Calculated properties

Within DFT (PBEsol), tetragonal (P42/nmc) ZrO2 with Gd on 6.25% of the cation sites and compensating vacancies on 1.56% of the O sites (clamped to the polar phase's (001) plane at +1% biaxial strain, in its own lowest orientation, one quasi-random Zr30Gd2O63 cell) (remark: the same calculation in r2SCAN+rVV10 missed its lab check; the tetragonal cell has distorted in this method) is found to have a relative energy with respect to the ferroelectric Pca2_1 film of -1.8 meV per formula unit. orthorhombic Pca2₁ HfO2 (clamped to the polar phase's (111) plane at -3% biaxial strain, in its own lowest orientation) was studied in r2SCAN+rVV10 (remark: not checked against measurements), where its relative energy with respect to the ferroelectric Pca2_1 film equals -0.9 meV per formula unit. orthorhombic Pca2₁ Hf0.5Zr0.5O2 (clamped to the polar phase's (001) plane at -3% biaxial strain, in its own lowest orientation, one quasi-random Hf16Zr16O64 cell) was studied in DFT-LDA (remark: not checked against measurements), where its relative energy with respect to the ferroelectric Pca2_1 film equals -66.4 meV per formula unit. tetragonal P42/nmc Hf0.5Zr0.5O2 with Ga substituting 6.25% of the cation sites and charge-compensating vacancies on 1.56% of the O sites (clamped to the polar phase's (001) plane at -3% biaxial strain, in its own lowest orientation, one quasi-random Hf15Zr15Ga2O63 cell) was studied in DFT (PBEsol) (remark: the same calculation in r2SCAN+rVV10 missed its lab check), where its relative energy with respect to the ferroelectric Pca2_1 film equals -19.9 meV per formula unit. polar o-ZrO2 with 6.25% of the cations replaced by Ge (clamped to the polar phase's (111) plane at -1% biaxial strain, in its own lowest orientation, one quasi-random Zr30Ge2O64 cell) was studied in r2SCAN meta-GGA (remark: not checked against measurements), where its relative energy with respect to the ferroelectric Pca2_1 film equals -0.1 meV per formula unit. HfO2:Sr (Pca2₁, 3.12% cation-site substitution, 1.56% of O sites vacant for charge balance) (clamped to the polar phase's (001) plane at 0% biaxial strain, in its own lowest orientation, one quasi-random Hf31SrO63 cell) was studied in DFT-LDA (remark: not checked against measurements), where its relative energy with respect to the ferroelectric Pca2_1 film equals 0.0 meV per formula unit. Within DFT (PBEsol), HfO2:Mg (3.12 cat%) in the monoclinic P21/c phase with compensating V_O on 1.56% of sites (clamped to the polar phase's (111) plane at -1% biaxial strain, in its own lowest orientation, one quasi-random Hf31MgO63 cell) (remark: not checked against measurements; the monoclinic phase is strongly distorted) is found to have a relative energy with respect to the ferroelectric Pca2_1 film of 20.1 meV per formula unit. Within r2SCAN+rVV10, HfO2:Ca (3.12 cat%) in the monoclinic P21/c phase with compensating V_O on 1.56% of sites (clamped to the polar phase's (001) plane at +2% biaxial strain, in its own lowest orientation, one quasi-random Hf31CaO63 cell) (remark: not checked against measurements) is found to have a relative energy with respect to the ferroelectric Pca2_1 film of -70.1 meV per formula unit.